Simulation summary

Within DFT-r2SCAN, one impact of a neutral 50 eV Ar atom on Si(111) surface terminated by one H per top-layer Si, after replacement of 7.8 per nm² of the H by F (incidence normal to the surface, impact site 0.1 Å from the uppermost Si atom, passing 0.10 Å from F sitting 1.6 Å above the top and 0.10 Å from Si sitting at the top, target at 0 K, taken at the strongest force on the projectile) (remark: not checked against measurements; one trajectory, not a mean) is found to have a potential energy (relative to the slab at rest and the projectile far away) of 23.20 eV. Within DFT-r2SCAN, an In atom (bonded to 5 O; 3.81 Å from the defect) at an O vacancy holding two H (charge 0; as two H on metals; the missing O was bonded to 3 In and 1 Zn; nearest metals Zn at 1.9 Å, In at 2.1 Å, In at 2.2 Å, In at 2.8 Å and In at 3.0 Å) in amorphous In-Zn oxide (In:Zn = 1:1) (remark: not checked against measurements; a learned potential made the glass; with the core hole its sign may differ) is found to have an initial-state In 1s binding-energy shift (relative to its element's mean in the defect-free film) of 0.08 eV and an initial-state In 1s binding-energy shift (relative to the same atom without the defect) of 0.08 eV. Within ωB97M-V/SMD//B3LYP-D4, the third activated complex of the reaction in which an aqueous NH₂O⁻ ion breaks the silicon–germanium bond of the SiGe model compound Si(GeH₃)₃-GeH₃ (3 further explicit waters, etchant at 1 mol/L, associative path; at this point: H transfer) is found to have an intrinsic atomic orbital charge on the central Si of 0.59 e and an intrinsic atomic orbital charge on the leaving Ge of -0.03 e. a Ge3≡Ge• dangling bond near the Al₂O₃/Ge(001) interface (0.7 Å into the Ge from interface 1, the upper (001) face of Ge against Al2O3, total charge 0, reaction: Ge-H + H′2 → Ge-H′ + HH′) was studied in HISS (remark: one path at one site in one model; an end point may not be fully relaxed; the climb out of an intermediate well exceeds this barrier; more than one step, with one saddle converged; HSE06 and r2SCAN have different tops; not checked against measurements), where its reverse barrier equals 0.29 eV.